First-principles data

* amorphous InGaZnO4 of low density (5.53 g/cm³), In atom (bonded to 5 O; 3.45 Å from the defect) at interstitial H (charge -1; as H on metal; nearest metals In at 1.8 Å, In at 2.1 Å, Zn at 2.9 Å, In at 3.4 Å and In at 3.5 Å): DFT-r2SCAN (remark: such values missed their lab check, which had only other elements; a learned potential made the glass; usually not the lowest form at this charge; the sign means little, as η is near 1) quadrupole coupling C_Q of ¹¹⁵In 231 MHz, field-gradient asymmetry η 0.91